First-principles data

With DFT (r2SCAN), we obtain for Mg4Ag5In (#166) an atomic volume of 18.3 Å³ per atom.
With DFT (r2SCAN), we obtain for Y2FeSbO7 (Imma) a magnetic moment per atom of 0.00 μB per atom.
Calculations on the (110) surface of MnRuSn4 (I422) with RPBE yield a carbon adsorption energy calculated with the RPBE functional of 2.83 eV.
With r2SCAN+rVV10, we obtain for Ti6AuZn (#200) a maximum local moment m_max of 0.36 Bohr magnetons, a volume magnetization μ_0M of 0.00 T, a magnitude of the spin polarisation of the Fermi-level density of states of 0.00 % and a min(E_non-FM) − E_FM of -5 meV per magnetic atom.
With hybrid DFT (HSE06), we obtain for RbAlO2 (rubidium aluminate) (#227) a calculated E_g^dir of 5.09 eV.
With DFT (r2SCAN), we obtain for Ba5Ge2N6 (#15) an optical dielectric constant calculated with r2SCAN of 5.98.
Calculations on a neutral O vacancy in LiNbO3-type ZnGeO3 (R3c) (O-rich) with DFT (r2SCAN) yield a formation energy E_f of 4.61 eV.
With DFT (r2SCAN), we obtain for the (201) surface of Al2SeS2 (Cc) a specific surface energy of 0.45 J/m2.
With DFT (r2SCAN), we obtain for ZrCuCd (#129) a heat of formation of -0.10 eV per atom.
With RPBE, we obtain for Ti5MoN6 (#12) (compare: mixture) a volume calculated with the RPBE functional of 9.83 Å³ per atom and an E_form (GGA-RPBE) of -1.278 eV per atom.
With DFT (r2SCAN), we obtain for Ba4Ce2O7 (#64) an atomic volume of 21.1 Å³ per atom.
With hybrid DFT (HSE06), we obtain for La2ZnO4 (#138) a calculated band gap of 3.09 eV.